Simulation summary

Task: estimate the DFT (PBEsol) result for ZrVNi2Ge4 [P4mm] (on the lattice of ZrTiNi2Ge4).
Answer: density of states within about 0.2 eV of the Fermi level 0.753 states/eV per atom, spin polarisation near the Fermi level -8.99 % and largest spin moment on one atom 0.466 μB